First-principles data

Crystal, Case, Method, Remark, Reaction energy of the ligand's uptake [eV]
bare (010) face of beta-phase Ga₂O₃, "reaction Ga* + HCOOH(g) → Ga(HCOO)* + H* (on O) at a top Ga atom (originally bonded to 3 O), surface unit cell of 1.37 nm²", HSE06-D3(BJ)//r2SCAN+rVV10, "not checked against measurements; the surface is metastable, as it has a lower form", -3.45
fluorinated α-Al₂O₃ (0001) surface with an F coverage of 15.3 nm⁻², "reaction Al* + F* + H(Me2amd)(g) → Al(Me2amd)* + HF(g) (Me2amd = N,N'-dimethylacetamidinate) at a top Al atom (originally bonded to 3 O and 3 F), surface unit cell of 1.37 nm²", rev-vdW-DF2//r2SCAN+rVV10, not checked against measurements, 1.89